Simulation summary

GGA-PBE gives a two-dimensional crystal of trigonal NbSSe (P-3m1, No. 164) (2 layers) a theoretical band gap of 0.00 eV.